Q: What does strained cells' levels (r2SCAN, without spin-orbit coupling) give for Ca3SnSe4 in R-3m (temperature: 600, bands: hse06, carriers: holes, doping: 19)?
A: The hole deformation potential is 1.4 eV.

Task: estimate the r2SCAN, from the optical spectrum result for V5Ge2B in I4/mcm, No. 140.
Answer: Drude plasma frequency 2.65 eV